First-principles data

Hf3Rh6Zn2Ga [Immm, no. 71] | r2SCAN | mean interatomic distance between gallium and its 8 nearest neighbouring atoms: 2.690 Å
Ca2Mg2Au4AlGa [C222, no. 21] | r2SCAN | mean interatomic distance between gallium and its 8 nearest neighbouring atoms: 2.830 Å